## CeKSiS4 [P21/m]
r2SCAN+rVV10 results
average Bader charge of K: 0.85 e
average Bader charge of Ce: 1.92 e
average Bader charge of Si: 2.71 e
average Bader charge of S: -1.37 e

## PdNi5 [Cmmm]
r²SCAN results
unscreened intraband plasma energy: 6.91 eV
minimum unscreened ħω_p over polarizations: 6.77 eV
LSPR quality factor −ε′/ε″ (λ = 633 nm): 0.79
solar-weighted absorptance of an optically thick sample: 25 %
T_lum (film thickness 10 nm): 20 %
bandwidth of hyperbolic dispersion: 0.00 eV

## ScRh4 [I4/m]
r²SCAN results
V/N: 14.7 A^3/atom

## Al8Mn4Sc [I4/mmm]
r²SCAN results
Sc 3d orbital occupancy per atom: 1.9
mean energy of the filled scandium 3d states measured from the Fermi level: -1.92 eV
Mn 3d orbital occupancy per atom: 5.9
mean energy of the filled manganese 3d states measured from the Fermi level: -2.35 eV
Al 3p orbital occupancy per atom: 2.3
mean energy of the filled aluminum 3p states measured from the Fermi level: -3.70 eV

## CrCoAs [Pnma]
r²SCAN results
nearest-neighbour bond length d(Co–As): 2.32 angstrom
nearest-neighbour bond length d(Cr–As): 2.57 angstrom

## CrCu6O8 [Pm-3]
r2SCAN+U results
energy above hull (E_hull): 156 meV/atom
ρ_calc: 5.90 g/cm3

## AlIr2TiLa [I-4m2]
r²SCAN results
average Bader charge of La: 1.56 e
average Bader charge of Ti: 1.41 e
average Bader charge of Ir: -2.41 e
average Bader charge of Al: 1.85 e

## SnMgLa2 [P4/mmm]
r²SCAN results
real permittivity ε′ at 633 nm: -1.7
absorptive part ε2 of the complex permittivity for 633 nm light: 19